DFT results

Formula	Symmetry	System	Theory	Remark	Result	expt.
ordered Zr0.5Ti0.5Si	Pmn21	neutral native zirconium interstitial (Zr_i), 32-atom host supercell	PBEsol	-	density of states within about 0.4 eV of the Fermi level 0.426 states/eV per atom	-
InAlAsSb(11-20) surface	R3m	slab thickness = 5.8 Å	PET-MAD-S 1.6 (machine-learned potential)	doubtful: the cell's symmetry or starting geometry may have kept it from a lower structure	surface energy 0.47 J/m²	-
PbSi2Ge3(11-20) surface	P3m1	slab thickness = 6.2 Å	PBEsol	-	density of states within about 0.2 eV of the Fermi level 0.370 states/eV per atom	-
Fe2PtNi(110) surface	Pmmm	slab thickness = 4.2 Å	optB88-vdW	-	magnetic moment 1.79 μB per atom	-
TaCd3	P4/mmm	biaxially strained by +0.5% in the (001) plane	PBEsol	-	density of states within about 0.4 eV of the Fermi level 0.385 states/eV per atom	-
Mg6SeSTe4	C2/m	neutral magnesium vacancy (V_Mg) (site 1 of 2), supercell size: 36 atoms, reference: pure elements	PET-OMAD-S (machine-learned potential)	-	formation energy 2.69 eV	-
Li3N	P6/mmm	selenium-on-nitrogen substitution (Se_N), doped at 1 in 8, biaxially strained by +1% in the (0001) plane	PBE	-	lattice constant a 3.671 Å; lattice constant c 4.041 Å; mean distance from the doped site to its 8 nearest neighbours 2.358 Å; change in volume per atom 4.656 %	-
CdZn2S2Se	I-4m2	(100) surface, 7.9 Å film	r2SCAN	-	ionization energy 6.09 eV	-
Sn3Ge2Si	P3m1	-	PET-OMAD-S (machine-learned potential)	-	bulk modulus 52 GPa	-
WMoSe2Te2	-	atomically thin sheet	PBE	doubtful	ionization energy 5.38 eV	-
ordered Ge0.5Si0.5O2(001) surface	P21	slab thickness = 21.4 Å	MACE-MPA-0 (machine-learned potential)	-	surface energy 1.39 J/m²	-
Ta2V3CN4	I4/mmm	-	PET-MAD-S 1.6 (machine-learned potential)	-	formation energy -1.02 eV per atom	-
Li3Bi	Immm	-	PBEsol	-	calculated band gap 0.39 eV	Li3Bi (Fm-3m): band gap 0.7 eV (thermal gap)
hexagonal Ag2O	-	-	r²SCAN+D3(BJ)	-	density of states within about 0.4 eV of the Fermi level 0.532 states/eV per atom	-
ordered PtGe0.5Si0.5	-	slab cut parallel to the (100) plane, ~7 Å slab cut parallel to {110} of the tetragonal parent structure, with Zr occupying the outermost Ge sites	LDA	-	density of states within about 0.2 eV of the Fermi level 0.416 states/eV per atom	-
GeSn2N4	P21/m	-	r2SCAN	-	calculated smallest direct gap 0.979 eV	-
SnBiSbSe4	R3m	-	rVV10	-	lattice constant a 4.216 Å; lattice constant c 39.44 Å; density 6.279 g/cm³; mean distance to the nearest neighbour 2.946 Å; mean spacing of the layers 13.15 Å	-
ordered In0.5Al0.5As(11-20) surface	P3m1	slab thickness = 6.2 Å	MS2	doubtful: it includes the strain energy of another functional's geometry	surface energy 0.64 J/m²	-
CuPt-ordered Ga2PAs	R3m	(11-20) surface, 7.8 Å film	PBE+D3(BJ)	-	ionization energy 5.14 eV	-
Mg3CdZn2O6	P3m1	silver-on-magnesium substitution (Ag_Mg) (site 3 of 3), substitution level 1/9	PBE	doubtful: the moment doesn't fit the electron count, so bands are partly filled on this k-mesh	net spin moment of the cell 0.823 μB; largest spin moment on one atom 0.279 μB	-
InAlO3	R32	-	PBE	-	bulk modulus 187 GPa	-
Rh3Al	P63/mmc	neutral aluminum-on-rhodium antisite defect (Al_Rh), 24-atom simulation cell, Rh-rich chemical potentials	LDA	doubtful: it includes the strain energy of another functional's geometry	formation energy 0.53 eV	-
SrPd5	P6/mmm	neutral oxygen in an interstitial position (O_i), 36-atom simulation cell, Pd-rich chemical potentials	MACE-MPA-0 (machine-learned potential)	-	formation energy -0.44 eV	-
NbMoSe4	Cm	sheet, 1 layer	rev-vdW-DF2	-	work function 5.70 eV	-